DFT results

* Y10PN [P2/m]: HSE V/N 29 Å³ per atom
* KSbS2 [P-3m1]: GGA-PBEsol (remark: without LO-TO splitting) highest-frequency Γ mode without LO–TO splitting 254 cm⁻¹
* TiTa2Al4 [I4/mmm]: GGA-PBEsol (remark: doubtful) ab-plane electron-phonon resistivity at room temperature 56.53 uOhm cm, c-axis resistivity due to electron-phonon scattering at room temperature 42.39 uOhm cm, electron-phonon coupling strength λ 0.166, mean free path of electrons at room temperature 9.453 nm
* Mg4LiAg2 [R-3m]: r²SCAN ab-plane electron-phonon resistivity at room temperature 5.930 uOhm cm, c-axis resistivity due to electron-phonon scattering at room temperature 12.43 uOhm cm, electron-phonon coupling strength λ 0.272, mean free path of electrons at room temperature 18.77 nm